Simulation summary

* orthorhombic AgNbS3 (Cmcm): DFT (LDA) (remark: doubtful: it includes the strain energy of another functional's geometry) E_f -0.9 eV per atom